transition-state theory on optB88-vdW//r²SCAN+rVV10 predicts that the reaction Hf(MeCp)2Me(OMe) → C14H19HfO* + H* (by C-H scission; Hf(MeCp)2Me(OMe) = methoxo(methyl)bis(methylcyclopentadienyl)hafnium) at a full inhibitor layer of butanethiol (bound by BuSH → C4H9S* + ½ H2; 5.7 per nm²) on clean (0001) surface of ruthenium (A = 1.57 nm², P = 10 Pa) (remark: not checked against measurements; a surface atom is drawn up, over an unknown barrier; from a constrained structure, not a true saddle; the inhibitors move aside, over an unknown barrier; with estimated vibrations) has a log10 of the rate constant of the reaction from the adsorbed state in s⁻¹ (250 °C) of -51.7.

HSE06 on r²SCAN geometries gives an O atom (bonded to 1 In and 2 Zn; 3.42 Å from the defect) at interstitial H (charge +1; as a hydroxyl; nearest metals Zn at 2.4 Å, In at 2.5 Å, Zn at 2.6 Å, Ga at 3.3 Å and Ga at 3.7 Å) in reduced-density amorphous InGaZnO4 (ρ = 4.75 g cm⁻³) (remark: such values missed their lab check; a learned potential made the glass) a quadrupole coupling C_Q of ¹⁷O of 5.97 MHz.